{"compound": "monoclinic Ba5IrAu2", "space_group": "C2/c", "method": "HSE06 hybrid DFT", "calculated band gap [eV]": 0.00}
{"compound": "orthorhombic Nd3TcO7", "space_group": "Amm2", "method": "r2SCAN meta-GGA", "density [g/cm³]": 6.84}
{"compound": "orthorhombic MgHg2Se3", "space_group": "Imm2", "method": "r2SCAN+U", "volume [Å³/atom]": 28.4}
{"compound": "stannite Cu2HgSnSe4", "space_group": "I-42m", "method": "r2SCAN meta-GGA", "calculated band gap [eV]": 0.00, "experimental value": "band gap = 0.17 eV (tetragonal)"}
{"compound": "Zr5CuBi3", "space_group": "P63/mcm", "method": "r2SCAN meta-GGA", "energy of formation [eV/atom]": -0.48}
{"compound": "Y2O2Te", "space_group": "I4/mmm", "method": "r2SCAN meta-GGA", "net moment [μB/atom]": 0.00}
{"compound": "Ruddlesden–Popper Sr3V2O7", "space_group": "I4/mmm", "method": "r2SCAN meta-GGA", "density [g/cm³]": 5.33, "energy above competing phases [meV/atom]": -1, "cohesive energy [eV/atom]": 5.92}
{"compound": "PoO2", "space_group": "Fm-3m", "method": "the relaxation of a second structure type (r2SCAN)", "calculated change of the functional's gap to the rutile form [eV]": -0.81, "change of volume to the rutile form [%]": 16.3}